Calculated properties

When cubic intermetallic Ni<sub>3</sub>Pt (No. 221) (on the lattice of Ni3Fe) is calculated with MACE-MPA-0 (machine-learned potential), the B<sub>0</sub> is 366 GPa.